binary-encounter-Bethe (BEB) theory on G0W0 levels//ωB97X-D3(BJ) gives gaseous GaHBr (name: bromohydridogallium) (remark: this method missed its lab check) a peak electron-impact total ionization cross section (TICS) of 8.22 Å².
LAK on r²SCAN geometries gives a Ga atom (bonded to 4 O at 1.83 to 1.90 Å) in amorphous Ga-Zn oxide (Ga:Zn = 5:1) (defect-free, quenched sample 4) (remark: such values missed their lab check; a learned potential made the glass) a ⁷¹Ga C_Q of 26.9 MHz.
DFT (r2SCAN) gives P on In's site next to a vacancy of In in zinc-blende InP [F-43m] (charge -1, Cs symmetry, local vibrational mode: the 5th highest of 10 found about its light atoms, mostly of atoms other than the defect's P, in a phonon gap) (remark: further local modes may be missing) a fractional contribution to the mode's kinetic energy from one P neighbor 2.29 Å from the defect P (top contributor of 2 such neighbors) of 0.25, an E_kin(atom)/E_kin(mode) for P at 2.29 Å from the defect P (smaller ratio of 2 such atoms) of 0.19, an E_kin(atom)/E_kin(mode) for one P at 2.28 Å from the defect P of 0.17, a mode kinetic energy fraction on the larger contributor of 2 nearby P atoms of 0.06 and a mode kinetic energy fraction on the smaller contributor of 2 nearby P atoms of 0.05.
transition-state theory on RPBE with r²SCAN+rVV10's prefactor predicts that one adsorbed platinum atom at a step with a triangular microfacet (B type) on the (111) surface of aluminum (remark: the same calculation in r2SCAN+rVV10 missed its lab check on barriers; the adatom is metastable, as it's lower once it enters or rearranges the surface) has a hopping rate per path for step descent at 25 °C of 240 s⁻¹, a hopping rate per path for step descent at 100 °C of 24000 s⁻¹, a hopping rate per path for step descent at 250 °C of 4.6e+06 s⁻¹ and a hopping rate per path for step descent at 400 °C of 8.5e+07 s⁻¹.